First-principles data

compound  space group  method  B0 [GPa]
MnFeIrGa  F-43m  r2SCAN  166
Ir7Zn  #225  r2SCAN  339
YbB2C  #135  r2SCAN  164
Sr2Ir3AuGa4  #115  r2SCAN  111